Calculated properties

r²SCAN run on Cs2Sr2PBi (P4mm) finished: unit cell dimension a = 5.561 Å, cell parameter along the c axis = 8.659 Å, crystallographic density D_x = 4.223 g/cm³, average distance from each atom to its closest neighbor = 3.368 Å, shortest center-to-vertex distance in the Cs coordination polyhedron = 3.736 Å, d_max from Cs to its first coordination shell = 4.833 Å
r²SCAN run on rhombohedral NbIr₃ (R-3m, rhombohedral) finished: unit cell dimension a = 5.522 Å, cell parameter along the c axis = 6.761 Å, crystallographic density D_x = 18.68 g/cm³, average distance from each atom to its closest neighbor = 2.760 Å, average distance between Nb and its 12 nearest neighbours = 2.761 Å; vs expt.: NbIr3 (L12, Pm-3m): density = 18.8 g/cm³
GGA-PBEsol run on orthorhombic HgCd₄SSe₄ (Imm2, orthorhombic) (remark: doubtful: the gap is so narrow that the bands may be inverted) finished: effective mass of electrons = 0.03 m₀
HSE run on LaCuAl (Imm2) finished: calculated band gap = 0.0 eV
DD-r2SCANH run on trigonal La₅YO₉ (P3m1, trigonal) finished: calculated lowest direct bandgap = 6.136 eV
HSE run on tetragonal AgCuHgSnS₄ (I-4, tetragonal), biaxial ε_∥ = +0.5%, (100) plane finished: calculated band gap = 0.8 eV
r²SCAN run on triclinic Cs₂Sn₂Te₅S (P1, triclinic) finished: bulk elastic modulus = 12 GPa
r²SCAN run on orthorhombic Ta₂WNbC₄ (Cmmm, orthorhombic) finished: electronic density of states near the Fermi level (within about 0.2 eV) = 0.331 states/eV per atom
r2SCAN+SOC run on rhombohedral Al₂PSb (R3m, rhombohedral) finished: ΔH_f = -0.4 eV per atom
MACE-MPA-0 (machine-learned potential) run on tetragonal TaNbCo₆Al₄ (I4/mmm, tetragonal) finished: mean atomic volume = 13 Å³ per atom
GGA-PBEsol run on BaAu2P2 (P21/m) finished: average distance from each atom to its closest neighbor = 2.703 Å, unit cell dimension a = 4.515 Å, lattice constant b = 4.561 Å, cell parameter along the c axis = 9.951 Å, interaxial angle β in the conventional cell = 90.04 °, mean first-shell distance ⟨R⟩ for the P site = 2.572 Å
TASK run on cubic KAg₃ZrSe₄ (P-43m, cubic) finished: calculated lowest direct bandgap = 3.118 eV